{"formula": "oxidative addition Ni(CO)3(g) + CH3CH2I(g) → Ni(C2H5)I(CO)3(g)", "xc": "r²SCAN-D4//ωB97X-D3(BJ)", "remark": "the same calculation in ωB97M-V missed its lab check on transition metals' reaction enthalpies; the path may end in a higher isomer of the product", "enthalpy of reaction at 298 K [kJ mol⁻¹]": -21.9}
{"formula": "the gas-phase reaction Al(iPr)Cl2 → AlHCl2 + propene", "xc": "r²SCAN-D4//PBE0-D3(BJ)", "remark": "not checked against measurements", "reaction enthalpy at 298 K [kJ mol⁻¹]": 113.0}
{"formula": "gas-phase reaction IrHBr2 → IrBr + HBr", "xc": "ωB97M(2)//PBE0-D3(BJ)", "remark": "not checked against measurements; spin-orbit coupling is treated only roughly", "reaction enthalpy at 298 K [kJ mol⁻¹]": 260.8}
{"formula": "the gas-phase reaction SiBrCl3 → SiCl3 + Br", "xc": "r²SCAN+rVV10//PBE0-D3(BJ)", "reaction enthalpy at 298 K [kJ mol⁻¹]": 371.4}
{"formula": "oxidative addition IrCl(CO)2(g) + H2(g) → IrH2Cl(CO)2(g)", "xc": "PBE0-D3(BJ)//ωB97X-D3(BJ)", "remark": "the same calculation in ωB97M-V missed its lab check on transition metals' reaction enthalpies", "enthalpy of reaction at 298 K [kJ mol⁻¹]": -67.3}
{"formula": "gas-phase formation of NbHCl4 and Al(CH3)2Cl from NbCl5 and AlH(CH3)2 via ligand exchange", "xc": "PBE0-D3(BJ)//ωB97X-D3(BJ)", "remark": "not checked against measurements", "enthalpy of reaction at 298 K [kJ mol⁻¹]": -69.5}
{"formula": "gas-phase formation of NbClF4 and TiCl3F from NbF5 and TiCl4 via ligand exchange", "xc": "PW6B95-D3(BJ)//ωB97X-D3(BJ)", "remark": "not checked against measurements", "enthalpy of reaction at 298 K [kJ mol⁻¹]": 4.6}
{"formula": "gas-phase ligand exchange Hf(N(CH3)2)4 + BH3 → HfH(N(CH3)2)3 + BH2N(CH3)2", "xc": "r²SCAN-D4//ωB97X-D3(BJ)", "remark": "not checked against measurements", "enthalpy of reaction at 298 K [kJ mol⁻¹]": -75.6}
{"formula": "gas-phase reaction CH3CH2CHCH2 → CH3CHCHCH2 + H", "xc": "RPBE//PBE0-D3(BJ)", "remark": "not checked against measurements", "reaction enthalpy at 298 K [kJ mol⁻¹]": 314.8}
{"formula": "gas-phase reaction AlH2(N(CH3)2) → AlH(N(CH3)2) + H", "xc": "CCSD(T)//PBE0-D3(BJ)", "remark": "not checked against measurements", "reaction enthalpy at 298 K [kJ mol⁻¹]": 360.1}
{"formula": "gas-phase formation of Rh(CH3O)Cl2 and HCl from RhCl3 and CH3OH by protonolysis", "xc": "CCSD(T)//ωB97X-D3(BJ)", "remark": "the same calculation in ωB97M-V missed its lab check on transition metals' reaction enthalpies; a ground state's spin is unsure", "enthalpy of reaction at 298 K [kJ mol⁻¹]": 5.9}
{"formula": "the gas-phase reaction Al(N(CH3)2)2(MeCp) → Al(N(CH3)2)2 + MeCp", "xc": "rev-vdW-DF2//PBE0-D3(BJ)", "remark": "not checked against measurements", "reaction enthalpy at 298 K [kJ mol⁻¹]": 282.0}
{"formula": "gas-phase reaction Ru(EtCp)(dmpd) + H2 → Ru(EtCp)H + Hdmpd", "case": "dmpd: 2,4-dimethylpentadienyl", "xc": "ωB97M(2)//PBE0-D3(BJ)", "remark": "not checked against measurements", "reaction enthalpy at 298 K [kJ mol⁻¹]": 310.0}
{"formula": "gas-phase reaction WO2I → WOI + O", "xc": "ωB97M(2)//PBE0-D3(BJ)", "remark": "not checked against measurements", "reaction enthalpy at 298 K [kJ mol⁻¹]": 694.4}
{"formula": "gas-phase formation of MoO2ClF and HF from MoO2F2 and HCl by protonolysis", "xc": "CCSD(T)//ωB97X-D3(BJ)", "remark": "the same calculation in ωB97M-V missed its lab check on transition metals' reaction enthalpies", "enthalpy of reaction at 298 K [kJ mol⁻¹]": -7.0}
{"formula": "gas-phase reaction CH2CHNCH2 → CH2CNCH2 + H", "xc": "r²SCAN+rVV10//PBE0-D3(BJ)", "remark": "not checked against measurements", "reaction enthalpy at 298 K [kJ mol⁻¹]": 365.9}